First-principles data

Within HSE06-D3//r²SCAN+rVV10, AlMe2Cl adsorbed on a free monolayer of h-BN (coverage 0.74 per nm², intact) (remark: not checked against measurements) is found to have an adsorption energy relative to ½ [AlMe2Cl]2 of 0.09 eV. Within r²SCAN+rVV10, AlMe3 adsorbed on GaN(0001), with OH on three in four of the top Ga atoms and H2O on the rest (molecular adsorbate, areal density 0.95 nm⁻²) (remark: not checked against measurements; the slab has an unscreened polarization field; the surface is metastable, as it has a lower form; at best metastable, as a reacted form is lower in r2SCAN+rVV10) is found to have an adsorption energy with respect to half a free trimethylaluminium dimer of -0.79 eV. Within r²SCAN+rVV10, AlCl3-adsorbed hydroxylated m-HfO2 (-111) surface, 2.3 bridging and 2.3 terminal OH groups/nm² (molecular adsorbate, areal density 0.76 nm⁻²) (remark: not checked against measurements) is found to have an adsorption energy with respect to 1/2 Al2Cl6(g) of -2.71 eV. N/NiAl(110) (Al–Ni-terminated surface) (N areal density 1.4 nm⁻², minimum-energy site) was studied in BEEF-vdW on rescaled rev-vdW-DF2 geometries (remark: the same calculation in rev-vdW-DF2 missed its lab check on pure metals), where its energy change on dissociating gaseous NH3 into one N adatom and 3/2 H2(g) (negative if energy is released) equals 0.75 eV. Within rev-vdW-DF2//r²SCAN+rVV10, AlMe3 adsorbed on fluorinated anatase TiO2(001), with 4.7 terminal F per nm² (molecular adsorbate, areal density 0.78 nm⁻²) (remark: not checked against measurements; the real surface's reconstruction is left out; at best metastable, as a reacted form is lower in r2SCAN+rVV10) is found to have an adsorption energy with respect to half a free trimethylaluminium dimer of -0.67 eV. The reaction P2(g) → P2* (adsorption of a growth species) on clean GaP(001)-2×4 with mixed dimers (2.36 nm² cell) was studied in r²SCAN+rVV10 (remark: not checked against measurements; a bond of the slab itself opens), where its adsorption energy (negative if bound) equals -3.52 eV. Within ωB97M-V//r²SCAN+rVV10, AlCl3 on clean monoclinic ZrO2(001) (molecular adsorbate, areal density 0.93 nm⁻²) (remark: not checked against measurements; the surface is metastable, as it has a lower form; at best metastable, as a reacted form is lower in r2SCAN+rVV10) is found to have an adsorption energy with respect to 1/2 Al2Cl6(g) of -3.10 eV. an adsorbed N atom on TaSi2(10-12) with Si termination (N areal density 1.0 nm⁻², minimum-energy site) was studied in BEEF-vdW on rescaled rev-vdW-DF2 geometries (remark: the same calculation in rev-vdW-DF2 missed its lab check on pure metals), where its energy change on dissociating gaseous NH3 into one N adatom and 3/2 H2(g) (negative if energy is released) equals -0.39 eV. AlMe2Cl adsorbed on α-cristobalite SiO2(101) with 4.9 single silanols per nm² (coverage 0.61 per nm², intact) was studied in HSE06-D3//r²SCAN+rVV10 (remark: the same calculation in r2SCAN+rVV10 missed its lab check), where its adsorption energy relative to ½ [AlMe2Cl]2 equals -0.76 eV. the system of one Cl2 molecule and an unsupported graphene layer with a benzene-like C6 unit cut out and each of the 6 rim atoms functionalized with one H was studied in r²SCAN+rVV10 (remark: r2SCAN+rVV10 missed its lab check on the few such cases measured; the molecule can also react with the sheet), where its adsorption energy E_ads in the physisorbed state (negative when bound) equals -0.310 eV. one He atom on free-standing monolayer h-BN with a ten-atom hole (two fused rings) whose 8 rim atoms each carry one H (the relaxed defect's two sides differ, and one is called the upper) was studied in HSE06-D3(BJ) on r²SCAN+rVV10 geometries (remark: r2SCAN+rVV10 missed its lab check on the few such cases measured), where its adsorption energy (in its physisorption well on the upper side, negative if bound) equals -0.011 eV. Within ωB97M-V//r²SCAN+rVV10, trimethylaluminum, Al(CH3)3, on Ge(111) with a single H atop each top-layer Ge (molecular adsorbate, areal density 0.80 nm⁻²) (remark: not checked against measurements) is found to have an adsorption energy with respect to half a free trimethylaluminium dimer of 0.02 eV.